First-principles data

PBE run on orthorhombic AlGa₂As₃ in Imm2, orthorhombic finished: lattice parameter along the a axis = 4.059 angstrom, unit cell dimension b = 12.18 angstrom, c = 5.738 angstrom
PBE0@PBE run on Hf2ZrS2Se4 in Cm, sheet, 1 layer finished: computed bandgap = 2.04 eV
PBE run on TiSnSe4 in Imma (remark: without LO-TO splitting) finished: highest-frequency Γ mode without LO–TO splitting = 275 cm⁻¹
PBE+D3(BJ) run on LiBiCl4 in C2/m finished: lowest q = 0 optical phonon frequency ν_opt (minus sign if imaginary) = 64.65 cm⁻¹
PBE run on rhombohedral ordered Si₀.₅Ge₀.₂₅Sn₀.₂₅(112̄0) surface in R3m, rhombohedral, H-passivated thin film, t = 8.2 Å finished: electron affinity = 3.48 eV
r²SCAN run on HfTe2 in Fd-3m, (001) surface, 5.6 Å film finished: surface energy γ = 0.38 J/m2
HSE06@PBE run on Hf2SnSiO8 in Cmm2, neutral O vacancy (site 4 of 4), 24-atom cell finished: computed widest band gap in the vicinity of the Fermi level = 2.969 eV, computed energy separation between the highest filled and lowest empty states = 2.969 eV
PET-OMat-S (machine-learned potential) run on trigonal TiSi₅C₆ in P3m1, trigonal, point defect V_C⁰ (site 5 of 6), 48-atom supercell, referenced to the pure elements finished: energy of formation = 3.03 eV